compound	space group	system	theory	result
ordered Ti0.75Zr0.25	Cmmm, no. 65	-	hybrid DFT (HSE06)	density of states N(E) averaged over approximately EF ± 0.2 eV 1.154 states/eV per atom; mean carrier speed at the Fermi energy 4.040 10⁵ m/s
BaLaAgO4	I4mm	-	r2SCAN+D4	density of states N(E) averaged over approximately EF ± 0.2 eV 0.250 states/eV per atom
TaNbCS2	C2/m, no. 12	lattice parameters set to TaNbCSe2 values	HSE06+D3(BJ)	density of states N(E) averaged over approximately EF ± 0.2 eV 0.232 states/eV per atom
hexagonal Ta2N	P-31m, no. 162	-	WC	density of states N(E) averaged over approximately EF ± 0.2 eV 0.338 states/eV per atom
ZrTiPd	P4/mmm	-	DFT (PBEsol)	density of states N(E) averaged over approximately EF ± 0.2 eV 0.746 states/eV per atom; Hill-averaged shear modulus GH 48.89 GPa; polycrystalline Young's modulus (Hill) 131.7 GPa; C11 209.4 GPa; C12 95.98 GPa; C13 129.7 GPa
In3NAs2	P3m1	-	optB88-vdW	density of states N(E) averaged over approximately EF ± 0.2 eV 0.132 states/eV per atom
RhCu2In	I-4m2, no. 119	-	DFT (LDA)	density of states N(E) averaged over approximately EF ± 0.2 eV 0.338 states/eV per atom; mean carrier speed at the Fermi energy 7.523 10⁵ m/s
Ni5SiAs	P4/mmm, no. 123	ε_[001] = -1%, uniaxial	DFT (LDA)	density of states N(E) averaged over approximately EF ± 0.2 eV 0.592 states/eV per atom
Mg4IrAuSn2	P-6m2, no. 187	-	DFT (PBEsol)	density of states N(E) averaged over approximately EF ± 0.2 eV 0.267 states/eV per atom
La4NiAl3	Pmm2, no. 25	lattice parameters set to La4NiGa3 values	SG4	density of states N(E) averaged over approximately EF ± 0.2 eV 1.067 states/eV per atom
InAl2BSb4	P3m1	-	DFT (PBEsol)	density of states N(E) averaged over approximately EF ± 0.2 eV 0.119 states/eV per atom; Hill-averaged shear modulus GH 26.78 GPa; polycrystalline Young's modulus (Hill) 69.16 GPa; C11 87.39 GPa; C12 38.11 GPa; C13 30.14 GPa
Ba2SrInC	P4/mmm, no. 123	-	MS2	density of states N(E) averaged over approximately EF ± 0.2 eV 1.628 states/eV per atom